Simulation summary

r2SCAN+rVV10 predicts that a-SiH (atomic ratio Si:H = 67:33, 1.923 g/cc) (remark: a learned potential made the glass) has an elastic modulus of 64.742 GPa, a mean coordination number of 4.000, an average bond distance of 2.352 Å, a per-atom formation energy of 0.196 eV atom⁻¹ and a hydrostatic stress (compression positive) of 0.516 GPa. r2SCAN+rVV10 predicts that amorphous silicon-carbon-nitrogen (43 at.% Si, 23 at.% C and 34 at.% N, 2.397 g/cc) (remark: a learned potential made the glass) has an elastic modulus of 180.529 GPa, an average bond distance of 1.814 Å, a per-atom formation energy of -0.342 eV atom⁻¹ and a hydrostatic stress (compression positive) of -7.669 GPa. r2SCAN+rVV10 predicts that amorphous C87H13 at 2.854 g/cm³ (remark: a learned potential made the glass) has an elastic modulus of 580.237 GPa, a mean coordination number of 3.614, an average bond distance of 1.510 Å, a per-atom formation energy of 0.477 eV atom⁻¹ and a hydrostatic stress (compression positive) of 11.996 GPa. r2SCAN+rVV10 gives amorphous B60C17N15H8 at 2.468 g/cm³ (remark: a learned potential made the glass) an elastic modulus of 339.282 GPa, a mean coordination number of 4.312, an average bond distance of 1.645 Å, a per-atom formation energy of -0.097 eV atom⁻¹ and a hydrostatic stress (compression positive) of 3.854 GPa. r2SCAN+rVV10 gives amorphous silicon-carbon (85 at.% Si and 15 at.% C, 2.412 g/cc) (remark: a learned potential made the glass) an elastic modulus of 135.076 GPa, an average bond distance of 2.238 Å, a per-atom formation energy of 0.264 eV atom⁻¹ and a hydrostatic stress (compression positive) of -2.507 GPa. r2SCAN+rVV10 gives a-Si0.78N0.17O0.05 (2.291 g/cc) (remark: a learned potential made the glass) an elastic modulus of 117.784 GPa, an average bond distance of 2.176 Å, a per-atom formation energy of -0.262 eV atom⁻¹ and a hydrostatic stress (compression positive) of -3.264 GPa. r2SCAN+rVV10 predicts that amorphous silicon-carbon-nitrogen (39 at.% Si, 43 at.% C and 18 at.% N, 2.708 g/cc) (remark: a learned potential made the glass) has an elastic modulus of 249.718 GPa, a mean coordination number of 3.560, an average bond distance of 1.800 Å, a per-atom formation energy of -0.008 eV atom⁻¹ and a hydrostatic stress (compression positive) of -3.768 GPa. r2SCAN+rVV10 predicts that amorphous silicon-nitrogen (77 at.% Si and 23 at.% N, 2.655 g/cc) (remark: a learned potential made the glass) has an elastic modulus of 149.398 GPa, a mean coordination number of 3.797, an average bond distance of 2.132 Å, a per-atom formation energy of -0.197 eV atom⁻¹ and a hydrostatic stress (compression positive) of 2.236 GPa. r2SCAN+rVV10 gives a-BNH (atomic ratio B:N:H = 67:9:24, 1.426 g/cc) (remark: a learned potential made the glass) an elastic modulus of 81.194 GPa, a mean coordination number of 5.275, an average bond distance of 1.745 Å, a per-atom formation energy of -0.090 eV atom⁻¹ and a hydrostatic stress (compression positive) of -1.278 GPa. r2SCAN+rVV10 gives a-Si0.58N0.26H0.1O0.06 (2.644 g/cc) (remark: a learned potential made the glass) an elastic modulus of 149.450 GPa, a mean coordination number of 3.585, an average bond distance of 1.988 Å, a per-atom formation energy of -0.591 eV atom⁻¹ and a hydrostatic stress (compression positive) of 3.061 GPa. r2SCAN+rVV10 predicts that a-Si3C2 (2.468 g/cc) (remark: a learned potential made the glass) has an elastic modulus of 176.752 GPa, an average bond distance of 2.017 Å, a per-atom formation energy of 0.265 eV atom⁻¹ and a hydrostatic stress (compression positive) of -7.612 GPa. r2SCAN+rVV10 predicts that a-SiNH (atomic ratio Si:N:H = 34:28:38, 1.779 g/cc) (remark: a learned potential made the glass) has an elastic modulus of 48.466 GPa, an average bond distance of 1.783 Å, a per-atom formation energy of -0.525 eV atom⁻¹ and a hydrostatic stress (compression positive) of -0.816 GPa. r2SCAN+rVV10 predicts that amorphous silicon-carbon (38 at.% Si and 62 at.% C, 2.567 g/cc) (remark: a learned potential made the glass) has an elastic modulus of 235.894 GPa, an average bond distance of 1.825 Å, a per-atom formation energy of 0.393 eV atom⁻¹ and a hydrostatic stress (compression positive) of -4.815 GPa. r2SCAN+rVV10 gives a-SiNH (atomic ratio Si:N:H = 41:30:29, 2.366 g/cc) (remark: a learned potential made the glass) an elastic modulus of 127.423 GPa, an average bond distance of 1.866 Å, a per-atom formation energy of -0.515 eV atom⁻¹ and a hydrostatic stress (compression positive) of 1.541 GPa. r2SCAN+rVV10 predicts that a-CH (atomic ratio C:H = 86:14, 3.024 g/cc) (remark: a learned potential made the glass) has an elastic modulus of 669.968 GPa, a mean coordination number of 3.701, an average bond distance of 1.512 Å, a per-atom formation energy of 0.488 eV atom⁻¹ and a hydrostatic stress (compression positive) of 21.656 GPa. r2SCAN+rVV10 gives amorphous silicon-carbon (59 at.% Si and 41 at.% C, 2.348 g/cc) (remark: a learned potential made the glass) an elastic modulus of 155.978 GPa, an average bond distance of 2.006 Å, a per-atom formation energy of 0.316 eV atom⁻¹ and a hydrostatic stress (compression positive) of -6.545 GPa. r2SCAN+rVV10 gives a-SiH (atomic ratio Si:H = 79:21, 2.191 g/cc) (remark: a learned potential made the glass) an elastic modulus of 95.163 GPa, a mean coordination number of 3.978, an average bond distance of 2.339 Å, a per-atom formation energy of 0.228 eV atom⁻¹ and a hydrostatic stress (compression positive) of 2.364 GPa. r2SCAN+rVV10 predicts that a-B0.8H0.1O0.05Si0.05 (2.341 g/cc) (remark: a learned potential made the glass) has an elastic modulus of 268.738 GPa, a mean coordination number of 5.576, an average bond distance of 1.777 Å, a per-atom formation energy of 0.042 eV atom⁻¹ and a hydrostatic stress (compression positive) of 4.635 GPa. r2SCAN+rVV10 predicts that a-SiCNH (atomic ratio Si:C:N:H = 54:11:21:14, 2.229 g/cc) (remark: a learned potential made the glass) has an elastic modulus of 118.288 GPa, an average bond distance of 2.012 Å, a per-atom formation energy of -0.199 eV atom⁻¹ and a hydrostatic stress (compression positive) of -2.924 GPa. r2SCAN+rVV10 gives a-BCNH (atomic ratio B:C:N:H = 72:7:14:7, 2.452 g/cc) (remark: a learned potential made the glass) an elastic modulus of 339.892 GPa, a mean coordination number of 4.905, an average bond distance of 1.706 Å, a per-atom formation energy of -0.073 eV atom⁻¹ and a hydrostatic stress (compression positive) of 2.169 GPa. r2SCAN+rVV10 gives a-BH (atomic ratio B:H = 76:24, 2.201 g/cc) (remark: a learned potential made the glass) an elastic modulus of 289.385 GPa, a mean coordination number of 6.195, an average bond distance of 1.759 Å, a per-atom formation energy of 0.137 eV atom⁻¹ and a hydrostatic stress (compression positive) of 13.945 GPa. r2SCAN+rVV10 gives amorphous silicon-carbon (14 at.% Si and 86 at.% C, 2.152 g/cc) (remark: a learned potential made the glass) an elastic modulus of 200.032 GPa, a mean coordination number of 3.208, an average bond distance of 1.602 Å, a per-atom formation energy of 0.582 eV atom⁻¹ and a hydrostatic stress (compression positive) of -4.369 GPa. r2SCAN+rVV10 predicts that amorphous B72C21Si7 at 2.439 g/cm³ (remark: a learned potential made the glass) has an elastic modulus of 306.486 GPa, an average bond distance of 1.760 Å, a per-atom formation energy of 0.248 eV atom⁻¹ and a hydrostatic stress (compression positive) of -2.849 GPa. r2SCAN+rVV10 predicts that a-B0.67N0.33 (2.157 g/cc) (remark: a learned potential made the glass) has an elastic modulus of 234.799 GPa, a mean coordination number of 3.892, an average bond distance of 1.620 Å, a per-atom formation energy of -0.483 eV atom⁻¹ and a hydrostatic stress (compression positive) of -3.000 GPa. r2SCAN+rVV10 gives a-SiNH (atomic ratio Si:N:H = 57:13:30, 2.088 g/cc) (remark: a learned potential made the glass) an elastic modulus of 79.302 GPa, a mean coordination number of 3.809, an average bond distance of 2.169 Å, a per-atom formation energy of -0.074 eV atom⁻¹ and a hydrostatic stress (compression positive) of 1.005 GPa. r2SCAN+rVV10 gives amorphous C50H50 at 1.337 g/cm³ (remark: a learned potential made the glass) an elastic modulus of 35.268 GPa, a mean coordination number of 3.342, an average bond distance of 1.462 Å, a per-atom formation energy of 0.039 eV atom⁻¹ and a hydrostatic stress (compression positive) of 1.359 GPa. r2SCAN+rVV10 gives a-SiCNH (atomic ratio Si:C:N:H = 25:53:6:16, 2.309 g/cc) (remark: a learned potential made the glass) an elastic modulus of 180.801 GPa, a mean coordination number of 3.485, an average bond distance of 1.743 Å, a per-atom formation energy of 0.206 eV atom⁻¹ and a hydrostatic stress (compression positive) of -1.745 GPa. r2SCAN+rVV10 gives Si$_{0.278}$C$_{0.722}$:H glass (21 at.% H, 2.175 g/cc) (remark: a learned potential made the glass) an elastic modulus of 143.907 GPa, a mean coordination number of 3.514, an average bond distance of 1.752 Å, a per-atom formation energy of 0.334 eV atom⁻¹ and a hydrostatic stress (compression positive) of 0.236 GPa. r2SCAN+rVV10 predicts that amorphous Si54B46 at 2.244 g/cm³ (remark: a learned potential made the glass) has an elastic modulus of 140.310 GPa, a mean coordination number of 4.717, an average bond distance of 2.078 Å, a per-atom formation energy of 0.323 eV atom⁻¹ and a hydrostatic stress (compression positive) of -4.170 GPa. r2SCAN+rVV10 predicts that a-SiCNH (atomic ratio Si:C:N:H = 55:12:28:5, 2.424 g/cc) (remark: a learned potential made the glass) has an elastic modulus of 158.201 GPa, an average bond distance of 1.949 Å, a per-atom formation energy of -0.332 eV atom⁻¹ and a hydrostatic stress (compression positive) of -4.363 GPa. r2SCAN+rVV10 gives a-C0.65B0.35 (3.013 g/cc) (remark: a learned potential made the glass) an elastic modulus of 585.907 GPa, a mean coordination number of 4.218, an average bond distance of 1.597 Å, a per-atom formation energy of 0.505 eV atom⁻¹ and a hydrostatic stress (compression positive) of 17.842 GPa. r2SCAN+rVV10 predicts that amorphous silicon-nitrogen (51 at.% Si and 49 at.% N, 2.488 g/cc) (remark: a learned potential made the glass) has an elastic modulus of 176.508 GPa, a mean coordination number of 3.440, an average bond distance of 1.852 Å, a per-atom formation energy of -0.791 eV atom⁻¹ and a hydrostatic stress (compression positive) of -4.987 GPa.